The band of the O-H stretch of hydrogen-bonded OH bonded to two Hf (the higher in wavenumber of 2 such; one mode per cell) at the reacting site before the step (O)2HfCl2* + H2O → (O)2HfCl(OH)* + HCl (earlier: HfCl4 binds at O-H and loses Cl as HCl, then the grafted group loses Cl as HCl to another O-H) on hydroxylated monoclinic HfO2(-111) slab carrying 2.3 bridging and 2.3 terminal OH groups per square nanometer (simulation cell of 1.3 nm²) was studied in r²SCAN+rVV10 (remark: such values missed their lab check in r2SCAN+rVV10; rough for a hydrogen-bonded group), where its anharmonic vibrational frequency in the Morse approximation equals 3243 1/cm. Within r²SCAN+rVV10, the band of the O-H stretch of hydrogen-bonded OH bonded to Si (one mode per cell) at the reacting site after the step Hf-O-H* + HfCl4 → Hf-O-HfCl3* + HCl (earlier: HfCl4 binds at O-H and loses Cl as HCl, then H2O replaces the grafted group's Cl with OH, releasing HCl (three times)) on SiO2(101) (α-cristobalite, 4.9 single silanols/nm²) (simulation cell of 1.6 nm²) (remark: such values missed their lab check in r2SCAN+rVV10; the product may have lower forms; rough for a hydrogen-bonded group) is found to have an anharmonic vibrational frequency in the Morse approximation of 3321 1/cm. The band of the N-H stretch of weakly hydrogen-bonded NH bonded to two Si (one mode per cell) at the reacting site before the step N-H* + SiMe2(NMe2)2 → N-SiMe(NMe2)2* + CH4 on β-Si3N4(0001) with 6.0 NH2/nm² and 6.0 NH/nm² (simulation cell of 1.5 nm²) was studied in r²SCAN+rVV10 (remark: such values missed their lab check in r2SCAN+rVV10; rough for a hydrogen-bonded group), where its anharmonic vibrational frequency in the Morse approximation equals 3222 1/cm.